compound & symmetry & functional & formation enthalpy [eV per atom] \\
\hline
In3Ga3P5Bi & No. 8 & PET-OMAD-S+D3(BJ) (machine-learned potential) & -0.1 \\
InGa4P3As2 & No. 160 & r²SCAN & -0.5 \\